Calculated properties

trigonal Cd6S5Se (P3m1, #156); GLLB-SC; hole eff. mass (directional harmonic avg.) 0.476 m₀
cubic SbNa3; DFT (LDA); hole eff. mass (directional harmonic avg.) 0.121 m₀
triclinic HfGeSi2N4O2 (P1, #1); LAK; hole eff. mass (directional harmonic avg.) 2.660 m₀
Pb2SnS2Te (Imm2); LAK; hole eff. mass (directional harmonic avg.) 0.100 m₀
ZrSiO4 (F-43m); DFT-PBEsol (remark: doubtful); hole eff. mass (directional harmonic avg.) 2.071 m₀
tetragonal lithium copper indium selenide LiCuIn2Se4 (I-4, #82), -1.5% (001) biaxial strain; MS2; hole eff. mass (directional harmonic avg.) 0.302 m₀
triclinic silica (P1, #1), +0.5% (001) biaxial strain; DFT (LDA) (remark: doubtful); hole eff. mass (directional harmonic avg.) 4.613 m₀
YSc2Ga3N6 (P3m1), at 6 GPa; DFT-PBEsol; hole eff. mass (directional harmonic avg.) 0.637 m₀
Rb4SnO4 (P-1); DFT-PBE (remark: doubtful); hole eff. mass (directional harmonic avg.) 3.306 m₀
monoclinic ordered Sn0.125Ge0.875Se (Cm, #8), +1.6% (001) biaxial strain; rVV10; hole eff. mass (directional harmonic avg.) 0.509 m₀; strain energy Es 3.217 meV/atom; half-trace of the in-plane stress tensor (compression negative) 1.214 GPa
orthorhombic ordered Zr0.75Hf0.25O2 (Amm2, #38), -1% [100] uniaxial strain; DFT-PBE (remark: doubtful); hole eff. mass (directional harmonic avg.) 1.305 m₀
monoclinic indium aluminum gallium arsenide InAlGaAs3 (Cm, #8); DFT (LDA); hole eff. mass (directional harmonic avg.) 0.112 m₀
rhombohedral Sn4GeSeTe4 (R3m, #160); PW91 (remark: doubtful); hole eff. mass (directional harmonic avg.) 0.106 m₀
SnSi7C8 (R3m), +0.5% biaxial strain in the (0001) plane; DFT-PBE; hole eff. mass (directional harmonic avg.) 0.624 m₀; strain energy Es 0.861 meV/atom; half-trace of the in-plane stress tensor (compression negative) 2.532 GPa
tetragonal strontium zirconium tin oxide Sr2ZrSnO6 (P4/m, #83); DFT-PBE; hole eff. mass (directional harmonic avg.) 1.155 m₀
trigonal ordered Cd0.5Zn0.5S (P3m1, #156), (0001) plane strained biaxially by +4.5%, remaining dimensions unchanged; DFT-PBEsol; hole eff. mass (directional harmonic avg.) 0.363 m₀
monoclinic K2SnGeCl6 (Pm, #6); DFT-r2SCAN (remark: doubtful); hole eff. mass (directional harmonic avg.) 1.031 m₀
lead bismuth telluride PbBi2Te4, sheet; DFT-PBE; hole eff. mass (directional harmonic avg.) 0.333 m₀; mean in-plane stiffness (2D Young's modulus) 65.59 N/m
SrCaTi2O6 (I-42m), +4.5% shear strain between [100] and [001]; vdW-DF2 (remark: doubtful); hole eff. mass (directional harmonic avg.) 2.354 m₀
La2ScAlO6 (P4/mmm); rev-vdW-DF2; hole eff. mass (directional harmonic avg.) 0.758 m₀
orthorhombic GaBN2 (Pmm2, #25), constrained to the AlBN2 lattice; vdW-DF (remark: doubtful); hole eff. mass (directional harmonic avg.) 0.766 m₀
h-boron nitride, -3% [11-20] uniaxial strain, lateral dimensions fixed; DFT-r2SCAN (remark: doubtful); hole eff. mass (directional harmonic avg.) 0.983 m₀
B1 lithium chloride, (110) plane strained biaxially by +2.4%, remaining dimensions unchanged; PBE+D2 (remark: doubtful); hole eff. mass (directional harmonic avg.) 1.163 m₀
tetragonal barium zirconium titanium oxide Ba2ZrTiO6 (P4/mmm, #123), under 16 GPa pressure; DFT-r2SCAN; hole eff. mass (directional harmonic avg.) 1.216 m₀
Bi5SbTe9, sheet; PBEsol+D3(BJ); hole eff. mass (directional harmonic avg.) 1.427 m₀
AgCu2Br3 (Cmcm); AM05 (remark: doubtful: it relaxed to a cell whose proportions differ from the given one's by over 8%); hole eff. mass (directional harmonic avg.) 6.364 m₀
monoclinic Sc2AlGaSiO8 (Cm, #8); DFT-PBEsol (remark: doubtful); hole eff. mass (directional harmonic avg.) 2.256 m₀
trigonal scandium aluminum nitride Sc2AlN3 (P-3m1, #164), -1.2% [0001] uniaxial strain; DFT-PBE; hole eff. mass (directional harmonic avg.) 0.429 m₀; strain energy Es 2.133 meV/atom; uniaxial normal stress (compression negative) -5.228 GPa
orthorhombic Mg3SSe2 (Imm2, #44); GLLB-SC (remark: doubtful); hole eff. mass (directional harmonic avg.) 1.174 m₀
WMo3Se3Te5 (P3m1), +3.38% shear strain between [1-100] and [0001]; DFT (LDA) (remark: doubtful); hole eff. mass (directional harmonic avg.) 2.367 m₀
CdZnTe2 (P3m1), -1% uniaxial strain along [11-20]; DFT-r2SCAN; hole eff. mass (directional harmonic avg.) 0.253 m₀
tetragonal BaTiO3 (P4mm), -4.5% uniaxial strain along [001]; DFT (LDA) (remark: doubtful); hole eff. mass (directional harmonic avg.) 1.157 m₀